Calculations on SiCl4 adsorbed on bare Ru(10-10) (coverage 1.09 per nm², intact) with rev-vdW-DF2 (remark: at best metastable, as a reacted form is lower in r2SCAN+rVV10) yield a shortest Si_ads–Ru_surf bond distance of 2.35 Å.
With rev-vdW-DF2, we obtain for SiF4 adsorbed on bare RuAl(110) (coverage 1.00 per nm², intact) (remark: partly dissociated, with a bond stretched by over 18%; at best metastable, as a reacted form is lower in r2SCAN+rVV10) a shortest Si_ads–Ru_surf bond distance of 2.38 Å.
With rev-vdW-DF2, we obtain for SiOH adsorbed at the Ru/Si-terminated (110) face of CsCl-type RuSi a smallest bond length between Si of the adsorbate and Ru of the surface of 2.29 Å, a shortest Si(adsorbate)–Si(surface) bond length of 2.79 Å, an O-H bond length of the adsorbed species of 0.97 Å and an O-Si bond length of the adsorbed species of 1.64 Å.